Calculated properties

Crystal; Space group; Method; Remark; Net magnetic moment [μB/atom]
ScCo6Ga6; Immm; GGA-PBEsol; the magnetic order is undecided; 0.2
Co3WN5; P63mc; r²SCAN; the magnetic order is undecided; 0.1
Sr3RuCu2; P63/mcm; r²SCAN; -; 0.0
P1 S3 V1; R-3, rhombohedral; r2SCAN+rVV10; -; 0.0
B1 Hf2; P6_3/mmc, hexagonal; r²SCAN; -; 0.0
Sc2 Se1 Te2; Cmc2_1, orthorhombic; r2SCAN+rVV10; -; 0.0
B1 Ni1 O4 Y1; P1, triclinic; r2SCAN+U; -; 0.0
TiWO5; P42/mnm; r2SCAN+rVV10; -; 0.0
ScF3; P3121; r²SCAN; -; 0.0
Cr1 Nb1 O7 Y1; R3m, rhombohedral; r2SCAN+rVV10; -; 0.0
Cu1 In1 Te4 Zr1; Pc, monoclinic; r2SCAN+rVV10; -; 0.0
Bi1 Ni2 O6 Ti1; R-3, rhombohedral; r2SCAN+U+rVV10; the magnetic order is undecided; 0.0
C1 Li1 Mn1; Pbcm, orthorhombic; r²SCAN; -; 0.0
Ga2 Ni3 Sb4; C2/m, monoclinic; r2SCAN+rVV10; -; 0.0
Cu3 S3 V1; P4_2/mnm, tetragonal; r2SCAN+rVV10; -; 0.0
Pt2CrO7; P-3; r2SCAN+rVV10; -; 0.0
Mn2 O5 Ti1; Cc, monoclinic; r2SCAN+U; -; 1.0
O4 Sn2 Zr1; P4/nmm, tetragonal; r2SCAN+rVV10; -; 0.0
In2 O4 Zn3; R3m, rhombohedral; r²SCAN; -; 0.0
C2 O6 Sb2; C2/m, monoclinic; r2SCAN+U+rVV10; -; 0.0
Mg3 N6 Ti2 V1; C2/m, monoclinic; r²SCAN; -; 0.0
B1 C2 Hf3; Cmcm, orthorhombic; r²SCAN; -; 0.0
Au2 Mo1 O6 Ru1; P2_1/m, monoclinic; r²SCAN; -; 0.0
Mn1 Ru3 Si4; Im-3m, cubic; r²SCAN; -; 0.0
Ba1 Ge2 O4; Pnma, orthorhombic; r²SCAN; -; 0.0
Cu1 Ga1 P2 Sr1; P2_1/c, monoclinic; r²SCAN; -; 0.0
BiMg2Se3F; P21/c; r2SCAN+rVV10; -; 0.0
V2CrNi; Ama2; r²SCAN; -; 0.2
N4 Nb1 Sc3; R-3m, rhombohedral; r²SCAN; -; 0.0
Mo1 O6 Sr3 Y1; R-3c, rhombohedral; r²SCAN; -; 0.0
Cr2GaGe; P-4m2; r²SCAN; -; 0.6
Fe3 Ni3 Sb4; Cm, monoclinic; r2SCAN+rVV10; the magnetic order is undecided; 0.8